First-principles data

orthorhombic rhodium vanadium oxide Rh5V3O16 (space group Cmmm, No. 65)
functional: r2SCAN+rVV10
remark: the magnetic order is undecided
net magnetic moment: 0.03 μB per atom

orthorhombic B6As (space group Cmcm, No. 63)
functional: derived from diffusion Monte Carlo on cohesion (with LDA's fixed nodes) and from the RPA on formation and cohesion (on r2SCAN's orbitals)
shortfall of the RPA's cohesive energy: 0.38 eV per atom

cubic barium lanthanum protactinium oxide Ba2LaPaO6 (space group Fm-3m, No. 225)
functional: DFT (r2SCAN)
volume: 18.5 Å³ per atom

hexagonal manganese boride Mn2B5 (space group P63/mmc, No. 194), (20-21) face, no spin
functional: DFT-PBEsol
surface energy: 3.49 J/m²

tetragonal Ti2MnFeRuCu (space group P4/nmm, No. 129)
functional: DFT (r2SCAN)
net magnetic moment: 0.06 μB per atom

orthorhombic rhodium ruthenium telluride Rh2RuTe6 (space group Pnma, No. 62)
functional: r2SCAN+rVV10
volume: 23.8 Å³ per atom

hexagonal lithium calcium phosphide LiCaP (space group P63/mmc, No. 194)
functional: DFT (r2SCAN)
volume: 19.2 Å³ per atom

rhombohedral calcium hafnium oxide Ca2Hf7O16 (space group R-3, No. 148)
functional: DFT (r2SCAN)
formation energy: -3.74 eV per atom